Computed values

1. HgCu2Bi [Pmmn]: r²SCAN calculated energy band gap 0.00 eV
2. MnIr2 [Cmmm], +3.6% [010] uniaxial strain: PBEsol+DMFT calculated energy band gap 0.00 eV
3. HfMoGe [Pnma], +1.5% biaxial strain in the (100) plane: HSE calculated energy band gap 0.00 eV
4. CsTlTeSe4 [Cm]: HSE calculated energy band gap 1.52 eV